DFT results

At the MACE-MPA-0 (machine-learned potential) level, an Ir-for-Al substitution (Ir_Al) (11-fold site) in Al3Pt2 (space group P-3m1) (substituted fraction x = 1/27) shows an energy of substitution of 1.9 eV. At the PBEsol level, a K-for-Sr substitution (K_Sr) in CuSrZn3 (space group C2/c) (substituted fraction x = 1/6) shows an energy of substitution of 1.6 eV.